* SnHfO₄ (I4₁/a), keeping the SnGeO₄ lattice: LDA (VWN) calculated direct gap Eg,dir 3.577 eV